Calculated properties

r2SCAN gives LiAlTe2 [I-42d] a G-modulus of 15 GPa and a Young's modulus of 38 GPa. Boltzmann equation in r2SCAN predicts that H1 Rb1 [P63/mmc] (temperature: 300) has a mean fractional phonon linewidth ⟨Γ/ω⟩ at T = 300 K from r²SCAN of 11.0 %. HSE06 gives spinel GeSi2N4 a calculated Eg^dir of 4.70 eV and a calculated band gap with SOC of 4.66 eV. isotropic Eliashberg theory in r2SCAN gives Hf8C2O [C2/m] an isotropic Eliashberg Tc of 0.0 K. r2SCAN gives Ba2 Cs1 O8 Tl1 V2(101) [P21] a specific surface energy of 0.50 J/m². HSE06 gives Nb2 O5 [C2] a calculated Eg^dir of 3.90 eV and a calculated band gap with SOC of 3.28 eV. As measured, Nb2 O5 (U3O8 type) has a band gap of 3.3 eV. As measured, Nb2 O5 (orthorhombic, Pbam) has a band gap of 3.5 eV. r2SCAN gives H1 Na1 Pd3 [Amm2] a vF (rms) of 5.44 10⁵ m/s, an a-axis plasma energy ħω_p of 6.26 eV, a plasma energy along the b direction of 3.36 eV and a c-axis plasma frequency of 3.43 eV. r2SCAN predicts that RbAuAl2Te4 [P1] has an incompressibility of 10 GPa.